Calculated properties

formula & system & functional & remark & result \\
\hline
PdCoO$_2$(01$\bar{1}$2)/SrBi$_2$Ta$_2$O$_9$(110) & - & r2SCAN+rVV10 with HSE06 band edges & this method failed a lab check: a barrier's change between two metals on one substrate & barrier height Φ$_{Bn}$ 0.80 eV; barrier height Φ$_{Bp}$ 2.94 eV \\
amorphous Nb2O5 on InAs & - & r2SCAN with hybrid band edges & a learned potential made the glass; this method failed its lab check & conduction band offset (CBO, barrier for electrons) 1.996 eV; valence band offset (VBO, barrier for holes) 3.036 eV \\
Ga_Ge substitutional impurity at the Y$_3$Ge$_5$(0001)∥Ge(111) interface & 1.2×10¹⁴ per cm² & DFT-r2SCAN & the Fermi level reaches a band edge; an idealized interface; this method failed its lab check & ΔSBH for electrons (doped − undoped) 0.16 eV \\
largely disordered LuRu/amorphous ZrO$_2$ interface, interfacial oxygen 2 nm⁻² & - & r2SCAN with HSE06 band edges & a learned potential made the glass; doubtful & barrier height Φ$_{Bp}$ 4.124 eV \\